DFT results

NaH (space group Fm-3m), +1% biaxial strain in the (001) plane
functional: DFT-LDA
energy relative to the unstrained cell: 0.605 meV/atom
mean in-plane stress, positive in tension: 0.714 GPa

ordered Hf$_{0.5}$Zr$_{0.5}$O$_2$ (space group P$\bar{4}$m2), -2% biaxial strain in the (001) plane
functional: SevenNet-0+D3(BJ) (machine-learned potential)
energy relative to the unstrained cell: 14.71 meV/atom
mean in-plane stress, positive in tension: -10.49 GPa

Ti-Ta-W compound TiTaW$_2$ (space group P$\bar{3}$m1), +1% uniaxial strain along [11-20]
functional: PET-OMAD-S (machine-learned potential)
energy relative to the unstrained cell: 0.656 meV/atom
uniaxial stress, positive in tension: 1.335 GPa

zirconium molybdenum cobalt silicide (ZrMoCoSi$_2$) (space group I$\bar{4}$m2), +1% biaxial strain in the (001) plane
functional: MACE-MPA-0 (machine-learned potential)
energy relative to the unstrained cell: 1.725 meV/atom
mean in-plane stress, positive in tension: 1.785 GPa

zirconium(III) chloride (space group P6$_3$/mcm), -0.8% biaxial strain in the (0001) plane
functional: DFT-LDA
energy relative to the unstrained cell: 0.434 meV/atom
mean in-plane stress, positive in tension: -0.377 GPa

cubic cadmium(II) sulfide (space group F$\bar{4}$3m), +2% biaxial strain in the (001) plane
functional: GGA-PBE
energy relative to the unstrained cell: 2.958 meV/atom
mean in-plane stress, positive in tension: 0.902 GPa

Fe3CoPt3Ni5 (space group Pmm2), -1.5% biaxial strain in the (001) plane
functional: EAM (force field)
energy relative to the unstrained cell: 2.327 meV/atom
mean in-plane stress, positive in tension: -2.228 GPa

gold lead oxide (AuPbO$_2$) (space group P6$_3$/mmc), +0.8% uniaxial strain along [0001]
functional: PET-MAD-S 1.6 (machine-learned potential)
energy relative to the unstrained cell: 0.447 meV/atom
uniaxial stress, positive in tension: 1.002 GPa

L12 MnNi$_3$ (space group Pm$\bar{3}$m), -1.5% biaxial strain in the (001) plane
functional: MEAM (force field)
energy relative to the unstrained cell: 3.501 meV/atom
mean in-plane stress, positive in tension: -3.398 GPa

copper silver sulfide (space group Cmcm), +1.5% biaxial strain in the (100) plane
functional: GGA-PBEsol
energy relative to the unstrained cell: 0.933 meV/atom

TiNbGe$_2$Si$_2$ (space group C2), +1.6% biaxial strain in the (100) plane, other dimensions held
functional: PET-MAD-S 1.6 (machine-learned potential)
energy relative to the unstrained cell: 8.256 meV/atom
mean in-plane stress, positive in tension: 5.296 GPa

silver monoxide (space group P4$_2$/mmc), +1.5% biaxial strain in the (001) plane
functional: PET-OMat-S (machine-learned potential)
energy relative to the unstrained cell: 1.640 meV/atom
mean in-plane stress, positive in tension: 1.146 GPa

Pt-Cu compound PtCu$_6$ (space group R$\bar{3}$m), -3% biaxial strain in the (0001) plane, other dimensions held
functional: EAM (force field)
energy relative to the unstrained cell: 24.99 meV/atom
mean in-plane stress, positive in tension: -12.09 GPa

Sc-Fe-Rh compound ScFeRh (space group Imma), +1.5% biaxial strain in the (001) plane
functional: PET-OMat-S (machine-learned potential)
energy relative to the unstrained cell: 3.465 meV/atom
mean in-plane stress, positive in tension: 2.398 GPa

lead zirconium titanium oxide (Pb$_3$ZrTi$_2$O$_9$) (space group P4mm), +1.5% biaxial strain in the (001) plane
functional: MACE-MPA-0 (machine-learned potential)
energy relative to the unstrained cell: 2.360 meV/atom
mean in-plane stress, positive in tension: 1.631 GPa

lanthanum copper oxyselenide (space group P4/nmm), +2% biaxial strain in the (001) plane, other dimensions held
functional: GGA-PBE
energy relative to the unstrained cell: 8.285 meV/atom
mean in-plane stress, positive in tension: 3.578 GPa